Computed values

Q: What does PBEsol give for Cu2GaO4Y (space group Imm2)?
A: The excess enthalpy over a mechanical mixture of P63/mmc YCuO2 and P63/mmc GaCuO2 is 86.36 meV atom⁻¹ and the hole effective mass mh* harmonically averaged over directions is 3.081 m_e.